First-principles data

PaPu2F12 in C2/m
functional: r2SCAN+U
Pu 5f electron count per atom (filled states): 4.7
normalized first moment of the occupied Pu 5f projected density of states about E<sub>F</sub>: -2.22 eV
F 2p electron count per atom (filled states): 5.4
normalized first moment of the occupied F 2p projected density of states about E<sub>F</sub>: -5.17 eV

InAu<sub>3</sub>Sr<sub>2</sub>Ge<sub>4</sub> in No. 115
functional: r2SCAN meta-GGA
Au 5d electron count per atom (filled states): 9.6
normalized first moment of the occupied Au 5d projected density of states about E<sub>F</sub>: -5.24 eV
In 5s electron count per atom (filled states): 1.1
normalized first moment of the occupied In 5s projected density of states about E<sub>F</sub>: -6.38 eV
In 5p electron count per atom (filled states): 2.1
normalized first moment of the occupied In 5p projected density of states about E<sub>F</sub>: -4.48 eV